Simulation summary

| formula | symmetry | case | functional | remark | result |
|---|---|---|---|---|---|
| CuIrW | #129 | - | PBEsol | - | DOS near EF (about ±0.2 eV) 0.678 states/eV per atom; Hill shear modulus 107.3 GPa; aggregate Young's modulus Y (VRH) 283.5 GPa; second-order elastic constant C11 483.6 GPa; second-order elastic constant C12 133.3 GPa; second-order elastic constant C13 215.8 GPa |
| Cd2Fe3Si | R-3m | +1.6% biaxial strain in the (0001) plane | r2SCAN | - | DOS near EF (about ±0.2 eV) 0.484 states/eV per atom; spin polarization ratio near the Fermi energy -39.58 %; largest single-site spin moment (m_max) 2.688 μ_B; mean biaxial stress (tension positive) 3.308 GPa |
| CdRu2Hf | #123 | - | PBEsol | - | DOS near EF (about ±0.2 eV) 1.050 states/eV per atom; mean Fermi speed 2.949 10⁵ m/s; spin polarization ratio near the Fermi energy -20.38 %; Hill shear modulus 79.40 GPa; aggregate Young's modulus Y (VRH) 209.9 GPa; second-order elastic constant C11 311.6 GPa |
| WMo3N4 | Cmm2 | - | PBEsol | - | DOS near EF (about ±0.2 eV) 0.537 states/eV per atom; Hill shear modulus 180.6 GPa; aggregate Young's modulus Y (VRH) 468.4 GPa; Poisson's ratio (Voigt–Reuss–Hill average) 0.296; longitudinal wave velocity of the polycrystalline aggregate 7.529 km s⁻¹; polycrystalline transverse sound velocity 4.049 km s⁻¹ |
| Zr2NbN3 | Immm | - | LDA | - | DOS near EF (about ±0.2 eV) 0.346 states/eV per atom |
| ZnZr2N | #63 | - | r2SCAN | - | DOS near EF (about ±0.2 eV) 0.449 states/eV per atom |
| NbTiZrN3 | #156 | - | revTPSS | - | DOS near EF (about ±0.2 eV) 0.403 states/eV per atom |
| PdLaAs2 | #166 | - | r2SCAN | doubtful: it relaxed to a cell whose proportions differ from the given one's by over 8% | DOS near EF (about ±0.2 eV) 0.735 states/eV per atom; mean Fermi speed 4.651 10⁵ m/s; Hill shear modulus 9.87 GPa; aggregate Young's modulus Y (VRH) 28.59 GPa; second-order elastic constant C11 142.1 GPa; second-order elastic constant C12 83.30 GPa |